Compound; Space group; Case; Functional; Surface energy σ [J m-2]
Ac3GeS2; Immm; (103) surface; r2SCAN; 0.62
Co5Pt4Ge(210) surface; P4/m, No. 83; -; r2SCAN; 1.74